Computed values

Calculations on CsIF<sub>6</sub> (cesium hexafluoroiodate(V)) (#166) with AM05 yield a wavenumber of the lowest-lying optical phonon at the Brillouin zone centre (negative if imaginary) of -42.06 cm-1.